Simulation summary

crystal; case; method; remark; result
In(NMe2)3 adsorbed on hydroxylated α-Al2O3(0001), with 15.3 bridging OH per nm²; not dissociated, surface concentration 0.73E14 cm-2; r²SCAN+rVV10; -; "shortest In-O bond length between adsorbate and surface 2.20 angstrom; shortest donor-H-to-acceptor distance in O-H···N hydrogen bonds from the surface 1.65 angstrom; largest In-N bond length change upon adsorption 0.100 angstrom; largest C-N bond length change upon adsorption 0.010 angstrom"
InMe3 adsorbed on amorphous SiO2 with 4.1 OH per nm²; not dissociated, surface concentration 0.69E14 cm-2; r²SCAN+rVV10; "one small patch, and a learned potential made the glass; the surface is metastable, as it has a lower form"; "shortest In-O bond length between adsorbate and surface 2.48 angstrom; largest In-C bond length change upon adsorption 0.016 angstrom"